compound & space group & case & theory & remark & result \\
\hline
amorphous SiO$_{2}$ surface model (OH coverage = 4.1 nm⁻²) & - & band of the O-H stretch of OH bonded to Si (2 modes per cell) at the reacting site before the step O-H* + SiMe3(NMe2) → O-SiMe2(NMe2)* + CH4, A$_{cell}$ = 1.5 nm² & r2SCAN+rVV10 & such values missed their lab check in r2SCAN+rVV10; one small patch, and a learned potential made the glass & lowest harmonic normal-mode frequency within the band 3831 cm-1; harmonic frequency ω of the band's highest-frequency mode 3861 cm-1; harmonic IR band position for out-of-plane polarization 3859 cm-1; harmonic wavenumber for an electric field parallel to the surface 3835 cm-1 \\
NbSi$_{2}$ & No. 180 & unsupported 0.22-nm-thick nanosheet with (0001) faces, made, thickness 1 ML, temperature 300 K, current direction [10-10] & DFT (r2SCAN) & not checked against measurements; magnetic here, unlike the bulk, perhaps spuriously; another spin state competes & width-normalized ballistic conductance 4.65 G₀/nm; area-specific ballistic conductance G$_{bal}$/A 1.64 ×10¹⁵ S/m²; per-area ballistic conductance ratio (G/A)/(G/A)_bulk 4.76; conductivity relative to bulk at the same constant relaxation time 7.58; G↑/(G↑ + G↓) in the ballistic limit (↑ = majority spin) 37 % \\
amorphous gallium zinc oxide with an atomic Ga:Zn ratio of 1:2 & - & Ga atom (with a share of the trapped electrons; neighbours O at 1.82, 1.89 and 1.89 Å; nearest metal Ga at 2.52 Å; 1.57 Å from the defect) at an O vacancy (charge 0; the missing O was bonded to 2 Ga and 1 Zn; nearest metals Ga at 1.5 Å, Ga at 1.6 Å, Zn at 2.0 Å, Zn at 2.7 Å and Zn at 3.6 Å) & HSE06 on r2SCAN geometries & such values missed their lab check; a learned potential made the glass & ⁷¹Ga C_Q -14.0 MHz; quadrupole asymmetry parameter η 0.72 \\
a-ZrO$_{2}$/a-Al$_{2}$O$_{3}$ interface with a nearby oxygen vacancy & - & 0.1 Å into the amorphous Al2O3 from interface 1, total charge 0, reaction: the O vacancy + H2 → 2 H on its cations & RPBE & one path at one site in one model; the start was held apart, and is no minimum; the H2 is bound to the site; a doubtful saddle; no saddle lies above both ends; not checked against measurements & barrier for the forward reaction 0.00 eV \\
nickel at the Σ5 [001](310) symmetrical tilt grain boundary in fcc rhodium & - & substitutional solute on the Rh site, 1.09 atoms nm⁻² & LDA + Landauer transport & the same calculation in r2SCAN missed its lab check on pure metals' clean boundaries; what a magnetic solute adds depends strongly on the functional; the functionals differ on the solute's moment; may not be converged; its magnetic state is unsure & excess specific resistance relative to the clean boundary -0.008 fΩ m²; area-normalized resistance 0.534 fΩ m²; average reflection probability R 55.7 %; ballistic Landauer conductance per unit area 1.043 ×10¹⁵ S/m² \\
Si at the (21-31) twin boundary in hcp Ru & - & one solute atom per 0.93 nm² & RPBE & only its sign in r2SCAN was checked against measurements & change in ideal work of separation per segregant atom, Rice-Wang thermodynamic model, segregant at its most favourable site on either fracture surface (negative if embrittling) -0.60 eV \\
amorphous In-Ga-Zn-O (In:Ga:Zn = 3:2:1) & - & hydroxyl's O at interstitial H (charge -1; with two electrons trapped on metals) & LAK on r2SCAN geometries & such values missed their lab check; a learned potential made the glass; some sites may ionize in a larger cell; some sites include a lasting rearrangement of the glass; most sites are probably less stable than at charge +1 & ¹⁷O NMR quadrupolar coupling magnitude abs(C_Q), averaged over 8 sites 5.76 MHz; smallest magnitude of C_Q = e²qQ/h for ¹⁷O among 8 sites 4.28 MHz; highest absolute value of C_Q(¹⁷O) across 8 sites 6.58 MHz; 1σ spread in the magnitude of C_Q(¹⁷O) across 8 sites 0.87 MHz \\
the reaction Mo(NH2)Cl4* → Mo(NH2)Cl3* + Cl* on Mo/N-terminated β-Mo2N(001) & - & - & rev-vdW-DF2 & this method puts whole depositions too far uphill & reaction energy E$_{rxn}$, non-interacting separate adsorbates -0.70 eV \\